DFT results

delafossite YCuO2 (space group R-3m), Au substituting for Cu, 1 in 7 by r2SCAN → computed largest gap near EF 2.879 eV, computed gap between the highest occupied and lowest unoccupied levels 2.879 eV [experiment: undoped YCuO2 (phase not stated): optical gap = 3.5 eV]
Cu3AsSe4 (space group P-43m) by r2SCAN+D4 → DOS within ~0.4 eV of EF 0.419 states/eV per atom